Simulation summary

According to scalar-relativistic LDA, the isolated neutral Ne–Cl diatomic system (zero of energy at infinitely separated atoms, lowest electronic state obtained) (remark: not checked against measurements) has an interaction potential at an internuclear distance of 1.5 Å of 5.394 eV, an interaction potential at an internuclear distance of 1.6 Å of 3.571 eV, an interaction potential at an internuclear distance of 1.8 Å of 1.438 eV, an interaction potential at an internuclear distance of 2 Å of 0.494 eV, an interaction potential at an internuclear distance of 2.2 Å of 0.115 eV and an interaction potential at an internuclear distance of 2.4 Å of -0.019 eV.
At the scalar-relativistic CCSD(T) level, the isolated neutral Br–Au diatomic system (zero of energy at infinitely separated atoms, lowest electronic state obtained) (remark: not checked against measurements) shows an interaction potential at an internuclear distance of 2.2 Å of -2.475 eV.
At the scalar-relativistic PBE0 level, the isolated neutral F–Mg diatomic system (zero of energy at infinitely separated atoms, lowest electronic state obtained) (remark: not checked against measurements) shows an interaction potential at an internuclear distance of 0.1 Å of 8214.3 eV, an interaction potential at an internuclear distance of 0.15 Å of 4260.1 eV, an interaction potential at an internuclear distance of 0.2 Å of 2577.1 eV, an interaction potential at an internuclear distance of 0.25 Å of 1675.5 eV, an interaction potential at an internuclear distance of 0.3 Å of 1122.8 eV and an interaction potential at an internuclear distance of 0.35 Å of 769.5 eV.
According to scalar-relativistic r²SCAN, the isolated neutral Li–Ag diatomic system (zero of energy at infinitely separated atoms, lowest electronic state obtained) (remark: not checked against measurements) has an interaction potential at an internuclear distance of 0.8 Å of 68.97 eV, an interaction potential at an internuclear distance of 0.9 Å of 43.23 eV, an interaction potential at an internuclear distance of 1 Å of 27.05 eV, an interaction potential at an internuclear distance of 1.1 Å of 16.94 eV, an interaction potential at an internuclear distance of 1.2 Å of 10.59 eV and an interaction potential at an internuclear distance of 1.3 Å of 6.523 eV.
At the scalar-relativistic PBE0 level, an isolated pair of neutral Rb and Y atoms (lowest electronic state found, relative to the separate atoms) (remark: not checked against measurements) shows an interaction potential at an internuclear distance of 2.2 Å of 3.117 eV, an interaction potential at an internuclear distance of 2.4 Å of 1.595 eV, an interaction potential at an internuclear distance of 2.6 Å of 0.787 eV, an interaction potential at an internuclear distance of 2.8 Å of 0.324 eV, an interaction potential at an internuclear distance of 3 Å of 0.053 eV and an interaction potential at an internuclear distance of 3.25 Å of -0.112 eV.
According to scalar-relativistic ωB97M-V, the isolated neutral Kr–La diatomic system (zero of energy at infinitely separated atoms, lowest electronic state obtained) (remark: not checked against measurements) has an interaction potential at an internuclear distance of 0.35 Å of 7930.1 eV, an interaction potential at an internuclear distance of 0.4 Å of 5420.7 eV, an interaction potential at an internuclear distance of 0.45 Å of 3851.3 eV, an interaction potential at an internuclear distance of 0.5 Å of 2839.7 eV, an interaction potential at an internuclear distance of 0.6 Å of 1648.5 eV and an interaction potential at an internuclear distance of 0.7 Å of 976.7 eV.
At the scalar-relativistic LDA level, the isolated neutral S–Te diatomic system (zero of energy at infinitely separated atoms, lowest electronic state obtained) (remark: not checked against measurements) shows an interaction potential at an internuclear distance of 0.25 Å of 8712.4 eV, an interaction potential at an internuclear distance of 0.3 Å of 5814.5 eV, an interaction potential at an internuclear distance of 0.35 Å of 3969.1 eV, an interaction potential at an internuclear distance of 0.45 Å of 2017.6 eV, an interaction potential at an internuclear distance of 0.5 Å of 1506.7 eV and an interaction potential at an internuclear distance of 0.6 Å of 895.1 eV.
At the scalar-relativistic LDA level, the isolated neutral Cu–Hg diatomic system (zero of energy at infinitely separated atoms, lowest electronic state obtained) (remark: not checked against measurements) shows an interaction potential at an internuclear distance of 0.35 Å of 8105.9 eV, an interaction potential at an internuclear distance of 0.4 Å of 5530.3 eV, an interaction potential at an internuclear distance of 0.45 Å of 3903.0 eV, an interaction potential at an internuclear distance of 0.5 Å of 2808.6 eV, an interaction potential at an internuclear distance of 0.6 Å of 1479.6 eV and an interaction potential at an internuclear distance of 0.7 Å of 816.6 eV.
At the scalar-relativistic LDA level, the isolated neutral Br–Cs diatomic system (zero of energy at infinitely separated atoms, lowest electronic state obtained) (remark: not checked against measurements) shows an interaction potential at an internuclear distance of 2.2 Å of -0.455 eV, an interaction potential at an internuclear distance of 2.4 Å of -2.753 eV and an interaction potential at an internuclear distance of 2.6 Å of -3.884 eV.
At the scalar-relativistic r²SCAN level, an isolated pair of neutral Na and Ti atoms (lowest electronic state found, relative to the separate atoms) (remark: not checked against measurements; r2SCAN's free Ti atom has a configuration that isn't the lowest in CCSD(T)) shows an interaction potential at an internuclear distance of 1.3 Å of 17.19 eV, an interaction potential at an internuclear distance of 1.4 Å of 11.32 eV, an interaction potential at an internuclear distance of 1.5 Å of 7.554 eV, an interaction potential at an internuclear distance of 1.6 Å of 5.128 eV, an interaction potential at an internuclear distance of 1.8 Å of 2.444 eV and an interaction potential at an internuclear distance of 2 Å of 1.103 eV.
According to scalar-relativistic r²SCAN, the isolated neutral Cr–Co diatomic system (zero of energy at infinitely separated atoms, lowest electronic state obtained) (remark: not checked against measurements) has an interaction potential at an internuclear distance of 0.2 Å of 11785.8 eV, an interaction potential at an internuclear distance of 0.25 Å of 7142.1 eV, an interaction potential at an internuclear distance of 0.3 Å of 4581.0 eV, an interaction potential at an internuclear distance of 0.35 Å of 3102.2 eV, an interaction potential at an internuclear distance of 0.4 Å of 2198.4 eV and an interaction potential at an internuclear distance of 0.45 Å of 1570.2 eV.
At the scalar-relativistic MP2 level, the isolated neutral Cd–Os diatomic system (zero of energy at infinitely separated atoms, lowest electronic state obtained) (remark: not checked against measurements; lacks spin-orbit coupling, which matters here) shows an interaction potential at an internuclear distance of 1.8 Å of 9.601 eV, an interaction potential at an internuclear distance of 2 Å of 3.681 eV, an interaction potential at an internuclear distance of 2.2 Å of 1.052 eV, an interaction potential at an internuclear distance of 2.4 Å of 0.080 eV and an interaction potential at an internuclear distance of 2.6 Å of -0.141 eV.
According to scalar-relativistic LDA, the isolated neutral Al–In diatomic system (zero of energy at infinitely separated atoms, lowest electronic state obtained) (remark: not checked against measurements) has an interaction potential at an internuclear distance of 0.2 Å of 11291.4 eV, an interaction potential at an internuclear distance of 0.25 Å of 6941.6 eV, an interaction potential at an internuclear distance of 0.3 Å of 4599.7 eV, an interaction potential at an internuclear distance of 0.35 Å of 3204.2 eV, an interaction potential at an internuclear distance of 0.4 Å of 2266.1 eV and an interaction potential at an internuclear distance of 0.45 Å of 1625.9 eV.
At the scalar-relativistic r²SCAN level, an isolated pair of neutral As and Pd atoms (lowest electronic state found, relative to the separate atoms) (remark: not checked against measurements) shows an interaction potential at an internuclear distance of 0.7 Å of 704.8 eV, an interaction potential at an internuclear distance of 0.8 Å of 433.8 eV, an interaction potential at an internuclear distance of 0.9 Å of 272.2 eV, an interaction potential at an internuclear distance of 1 Å of 169.3 eV, an interaction potential at an internuclear distance of 1.1 Å of 103.4 eV and an interaction potential at an internuclear distance of 1.2 Å of 62.99 eV.
At the scalar-relativistic PBE0 level, the isolated neutral Sr–I diatomic system (zero of energy at infinitely separated atoms, lowest electronic state obtained) (remark: not checked against measurements) shows an interaction potential at an internuclear distance of 2.4 Å of -1.442 eV and an interaction potential at an internuclear distance of 2.6 Å of -2.692 eV.
At the scalar-relativistic LDA level, the isolated neutral Ni–In diatomic system (zero of energy at infinitely separated atoms, lowest electronic state obtained) (remark: not checked against measurements) shows an interaction potential at an internuclear distance of 0.7 Å of 621.5 eV, an interaction potential at an internuclear distance of 0.8 Å of 377.0 eV, an interaction potential at an internuclear distance of 0.9 Å of 236.4 eV, an interaction potential at an internuclear distance of 1 Å of 149.7 eV, an interaction potential at an internuclear distance of 1.1 Å of 94.60 eV and an interaction potential at an internuclear distance of 1.2 Å of 58.75 eV.